Calculated properties

MoCl5-then-SiH2I2 thermal ALD of MoSi2 on Mo/Si-terminated tetragonal MoSi2 (110), doses: 10 Pa for 2 s then 100 Pa for 10 s, with 5 s purges
functional: a mean-field microkinetic model on RPBE//rev-vdW-DF2 (worse than guessing on published processes)
remark: this model missed its lab check; some by-products' volatility is assumed; no growth of MoSi2; that may be false, as this functional puts deposition too far uphill; the amount may depend on the film's assumed reach
net Mo growth per cycle (200 °C): 0.00 atoms/nm²
net Si growth per cycle (200 °C): 0.00 atoms/nm²
net Mo growth per cycle (300 °C): -0.0086 atoms/nm²
net Si growth per cycle (300 °C): -0.017 atoms/nm²

thermal ALD of Mo5Si3 on Si-terminated Mo5Si3(110) from Mo(CO)6, then Si2Cl6, then H2, doses: 10 Pa for 2 s then 100 Pa for 10 s then 100 Pa for 10 s, with 5 s purges
functional: a mean-field microkinetic model on RPBE//rev-vdW-DF2 (worse than guessing on published processes)
remark: this model missed its lab check; growth from the precursor alone may be false; the model has no sink for the precursor's carbon, so any that stays limits growth; no growth of Mo5Si3; that may be false, as this functional puts deposition too far uphill
net Mo growth per cycle (400 °C): 0.00 atoms/nm²
net Si growth per cycle (400 °C): 0.00 atoms/nm²

thermal ALD Mo on Mo(110), pulse sequence Mo(C6H6)2 → O2 → CH3OH, doses: 10 Pa for 2 s then 100 Pa for 10 s then 100 Pa for 10 s, with 5 s purges
functional: a mean-field microkinetic model on optB88-vdW//rev-vdW-DF2 (worse than guessing on published processes)
remark: this model missed its lab check; the model has no sink for the precursor's carbon, so any that stays limits growth; saturation is unsure, as dense layers rebuild the surface; no growth of Mo, with solid MoO2 favoured; that may be false, as this functional puts deposition too far uphill; the lack of growth may be false, as a ligand can't leave in the model
net Mo growth per cycle (100 °C): 0.00 atoms/nm²

plasma-free ALD of Mo3Si on the Si-terminated (110) face of Mo3Si with alternating Mo((CH3)3CN)2(N(CH3)2)2 and Si2H6 pulses, Mo((CH3)3CN)2(N(CH3)2)2 first, doses: 10 Pa for 2 s then 100 Pa for 10 s, with 5 s purges
functional: a mean-field microkinetic model on r²SCAN+rVV10//rev-vdW-DF2 (worse than guessing on published processes)
remark: this model missed its lab check; growth from the precursor alone may be false; the model has no sink for the precursor's carbon, so any that stays limits growth; saturation is unsure, as dense layers rebuild the surface; unlimited, CVD-like growth from an endless supply of gas, off the film's composition, with solid Si3N4 favoured; the precursor alone deposits more if its residues can form a compound
net Mo growth per cycle (400 °C): 1.5 atoms/nm²
net Si growth per cycle (400 °C): 2.9 atoms/nm²

thermal ALD of Mo2N on Mo/N-terminated β-Mo2N(001) from Mo((CH3)3CN)2(N(CH3)2)2, then NH3, then H2, doses: 10 Pa for 2 s then 100 Pa for 10 s then 100 Pa for 10 s, with 5 s purges
functional: a mean-field microkinetic model on optB88-vdW//rev-vdW-DF2 (worse than guessing on published processes)
remark: this model missed its lab check; the model lacks some of a nitride's states, so a lack of growth may be false; the model has no sink for the precursor's carbon, so any that stays limits growth; saturation is unsure, as dense layers rebuild the surface; no growth of Mo2N, with solid C favoured; that may be false, as this functional puts deposition too far uphill
net Mo growth per cycle (400 °C): 0.14 atoms/nm²
net N growth per cycle (400 °C): 0.14 atoms/nm²